Computed values

[GFN1-xTB (tight binding)] S2 W1, freestanding sheet, +1% uniaxial strain along a shortest lattice vector, other dimensions held: lowest zone-centre optic mode frequency (negative when imaginary) = 305.3 cm⁻¹